Computed values

At the r2SCAN level, FePd2Ag (space group P4/mmm) shows a closest Fe–Pd contact distance of 2.59 angstrom and a closest Pd–Ag contact distance of 2.85 angstrom.
According to r2SCAN shifted to the HSE06 gap, GdC$_{6}$N$_{9}$ (space group Cmcm) has a direct absorption edge (α = 1 μm⁻¹) of 4.83 eV, a calculated energy difference ΔE (absorption onset minus band gap) of 0.09 eV, a direct absorption edge (α = 10 μm⁻¹) of 5.42 eV, an α$_{dir}$(589 nm) of 0.00 per μm and an ideal solar cell efficiency for a 0.5 μm thick absorber with direct absorption only of 0.0 %.
According to r2SCAN, CeB$_{2}$C$_{2}$ (space group P4/mbm) has a band center ε_2p − E$_{F}$ of occupied C states of -5.10 eV.
According to r2SCAN, IrRhTiGe (space group I-4m2) has an unscreened free-carrier plasma energy ħω_p of 2.66 eV, a smallest principal value of unscreened ħω_p of 1.84 eV, a lowest plasmon energy of 16.68 eV, a total solar absorptance of an opaque surface of 46 %, a daylight transmission at 10 nm thickness of 17 % and a width of the hyperbolic frequency range of 0.00 eV.
At the r2SCAN level, Cu2MgSbS4 (space group I-42m) shows a width of the hyperbolic frequency range of 0.09 eV and a mean imaginary part of the interband dielectric function from 800 to 2500 nm of 4.2.
According to r2SCAN, Y4AuC2Sb (space group P-6m2) has a volume-normalised absorption cross-section of a small spherical particle in water over 400–700 nm of 18 μm²/μm³ and a volume-normalised absorption cross-section of a small spherical particle in water over 700–1350 nm of 7.1 μm²/μm³.
At the r2SCAN level, In$_{3}$ZnSc$_{2}$ (space group Fmmm) shows an ε$_{2}$^inter(3 eV) of 18 and an ε$_{2}$^inter(5 eV) of 7.2.
At the r2SCAN level, PbInFr (space group P4/nmm) shows a ρλ along the worst axis of 325 ×10⁻¹⁶ Ω m².
According to r2SCAN, ScPaMoO6 (space group P-31c) has an average spin moment per Mo atom including induced moments of 1.99 μB.
According to r2SCAN+rVV10, Ba6RhSe2I3 (space group C2/m) has a calculated band-gap energy of 0.00 eV.
At the r2SCAN level, Al$_{2}$Co (space group Fddd) shows a real dielectric function ε$_{1}$(633 nm) of 1.7 and an Im(ε) at 633 nm of 14.
According to r2SCAN, YMg2ZrAu4 (space group P4/mmm) has a width of the hyperbolic frequency range of 0.00 eV and a mean imaginary part of the interband dielectric function from 800 to 2500 nm of 28.
At the HSE06 level, HgAgCl$_{4}$ (space group P2$_{1}$/c) shows a calculated band-gap energy of 1.30 eV.
According to r2SCAN shifted to the HSE06 gap, Cs3Rb4AgF8 (space group C2/m) has a static index of refraction (electronic only) of 1.50, a high-frequency relative permittivity of 2.25, a real refractive index (589 nm) of 1.51, a double refraction at long wavelengths of 0.002, a birefringence value (Δn) at λ = 589 nm of 0.002 and a constringence of 73.
At the r2SCAN+rVV10 level, InHg$_{2}$CsCl$_{4}$ (space group P1) shows a cell volume per atom of 32.0 Å³ per atom.
According to r2SCAN, YNi2RuGa4 (space group R-3m) has a width of the hyperbolic frequency range of 0.00 eV and a mean imaginary part of the interband dielectric function from 800 to 2500 nm of 27.